| crystal | case | functional | boron–fluorine distance for the bond that the reaction forms [Å] | Mayer bond order for the boron–fluorine bond established in the course of the reaction |
|---|---|---|---|---|
| the reactant complex of the gas-phase ligand exchange InF3 + BCl3 → InClF2 + BCl2F | singlet | ωB97X-D3(BJ) | 3.85 | 0.00 |